Simulation summary

Ag2 Ta1 (No. 63); DFT (PBEsol); formation energy: 0.37 eV per atom
Al2Ga2P2AsSb (Pmm2); SCAN (remark: doubtful); hole mass (harmonic mean over directions): 0.332 m_e